Calculated properties

With r²SCAN+rVV10//PBE0-D3(BJ), we obtain for the gas-phase reaction AlBr3 → AlBr2 + Br (remark: not checked against measurements) a reaction enthalpy at 298 K of 400.4 kJ/mol. With HSE06 (relaxed in HSE06), we obtain for oxygen vacancy in amorphous indium–gallium–zinc oxide (In:Ga:Zn atomic ratio 4:2:3) (168-atom sample no. 3, Fermi level at the conduction band minimum, against ½O2) (remark: a learned potential made the glass; not checked against measurements) a defect formation energy at the lowest-energy site, q = 0 of 2.34 eV. With ωB97M-V/SMD//B3LYP-D4 with 12 explicit outer waters and a learned potential's vibrations, we obtain for the aqueous conversion of [LaCl2(H2O)7]⁺ (tricapped trigonal prismatic, singlet) to [LaCl2(H2O)6]⁺ (dodecahedral, singlet) (balanced by liquid water) (remark: not checked against measurements; unsure by about 10 kJ/mol; a species often fell apart among outer waters) a standard Gibbs free energy change at 25 °C of 12.0 kJ/mol. Calculations on gaseous MoCl5(SH) (name: pentachloro(sulfanyl)molybdenum) with ωB97M-V//ωB97X-D3(BJ) yield a Mo 4d character of the added electron's orbital in the geometry-optimised anion of 62 %, a Cl 3p character of the added electron's orbital in the geometry-optimised anion of 34 % and an RMS radius of the excess-electron orbital in the relaxed anion of 1.7 Å.